Calculated properties

r2SCAN+rVV10 run on LiGa6Si (Imm2), (010) surface finished: electron work function = 4.4 eV
DFT (r2SCAN) run on Al3Si2 (Pmma), spin-orbit: if heavy finished: lowest principal value of ρe-ph at 300 K from r2SCAN with any correction for spin-orbit interaction = 6.46 μΩ·cm, ratio of worst-direction to best-direction resistivity in r2SCAN, after any SOC correction = 25.08, electrical resistivity due to phonon scattering at 77 K in the Ziman approximation, using r2SCAN with any correction for spin-orbit interaction = 1.05 μΩ·cm, d ln ρe-ph/dT at T = 300 K (r2SCAN, SOC-corrected where applicable) = 0.402 % per K, τ_Drude (300 K, r2SCAN, SOC-corrected where applicable) = 13.8 fs, Drude plasma energy at the r2SCAN level, with any correction for the spin-orbit interaction = 5.77 eV
r2SCAN+U run on CoKMn2O6 (P-31m), temperature: 300 (remark: without scattering by spins) finished: r2SCAN+U Boltzmann-transport lattice thermal conductivity κl along the highest-κ direction at 300 K = 35.30 W/(m·K), average κL at 300 K without isotope scattering (r2SCAN+U, phonon BTE) = 24.28 W/(m·K), κL along a at 300 K (BTE, r2SCAN+U) = 35.30 W/(m·K), b-axis κL at 300 K from the phonon BTE with r2SCAN+U = 35.30 W/(m·K), r²SCAN+U Boltzmann transport lattice thermal conductivity κ_lat along [001] at 300 K = 2.02 W/(m·K)
r2SCAN+U run on Hf3O16V4 (P-1) finished: ρ = 6.49 g cm⁻³, energy relative to the most stable decomposition products = 61 meV atom⁻¹
DFT (r2SCAN) run on AuLaO2 (P6_3/mmc) finished: modulus of elasticity in shear = 18.3 GPa, elastic modulus = 51.9 GPa
hybrid DFT (HSE06) run on CuNOTi (R3m) finished: calculated minimum direct energy gap = 2.42 eV
AMSET (r2SCAN's bands fitted to HSE06's, with spin-orbit coupling) run on cubic barium tin oxide finished: μe (AMSET, 300 K) = 180 cm²/(V s), (S²σ)_max (n-type, T = 300 K, AMSET) = 2.9 μW/(cm K²), AMSET-predicted Seebeck coefficient α at 300 K for 10¹⁹ cm⁻³ electron doping = -96 μV K⁻¹, peak n-type ZT at 300 K with an assumed lattice thermal conductivity = 0.08, AMSET-calculated n-type mobility at 300 K along the axis with the second-highest mobility = 180 cm²/(V s), intrinsic electron–polar-phonon scattering rate at 300 K = 44.9 per ps [measured: electron mobility 150 cm²/(V s) (n-type)]
DFT (r2SCAN) run on (11-1)-oriented Bi8F6Ti surface (P2_1/m) finished: ionization energy = 4.7 eV
DFT (r2SCAN) run on B2BaOs2 (I4/mmm) finished: modulus of elasticity in shear = 38 GPa, elastic modulus = 101 GPa
r2SCAN+rVV10 run on ReTe2 (P-1) finished: highest directional κL at 300 K (r2SCAN+vdW) = 23.5 W/(m·K)
DFT (r2SCAN) run on La5Sb3 (P6_3/mcm) finished: modulus of elasticity in shear = 30 GPa, elastic modulus = 77 GPa
DFT (r2SCAN) run on C2HfLi2O2Sc2 (R-3m) finished: net magnetic moment μ = 0.0 μ_B/atom
DFT (r2SCAN) run on MoN2Zr (Pnma) finished: bulk modulus B0 = 292 GPa
a model fitted to full electron-phonon transport (PBEsol, on bands fitted to HSE06's, with spin-orbit coupling) run on Cu2HfTe4Zn (P-42m), carriers: holes finished: p-type PF_max (averaged over directions, model fitted to full electron-phonon matrix elements) = 14 μW/(cm K²)
DFT (r2SCAN) run on Au3InO6 (C2/m) finished: bulk modulus B0 = 111 GPa
DFT (r2SCAN) run on La2TaNbO8 (Cm) finished: volume per atom = 14 Å³ per atom
r2SCAN+rVV10 run on RaSe3Zr (P6_3cm) finished: formation energy = -1.9 eV atom⁻¹
r2SCAN+rVV10 run on Mg4O3Sc4 (F-43m) finished: highest zero-field quadrupole resonance frequency of scandium-45 = 12.46 MHz
r2SCAN+U run on O14Ta6Ti3 (P-1) finished: modulus of elasticity in shear = 80 GPa, elastic modulus = 207 GPa
DFT (PBEsol) run on CuTi3 (Pm-3n) finished: formation energy = -0.1 eV atom⁻¹
r2SCAN+rVV10 run on AsGe5Te4 (I4/mmm) finished: width of the hyperbolic energy window = 0.09 eV, CIE 1976 a,b chroma = 2, L* value = 91, a* = 2, b* value = -1, plasma energy (minimum over polarisation directions) = 2.33 eV
r2SCAN+U run on CuO3Rb3 (P2_1/c) finished: bulk modulus B0 = 36 GPa
DFT (r2SCAN) run on In4S3 (Pnma) finished: formation energy = -0.6 eV atom⁻¹
DFT (r2SCAN) run on Cs2Cu5NaSe6 (P-4m2) finished: formation energy = -0.6 eV atom⁻¹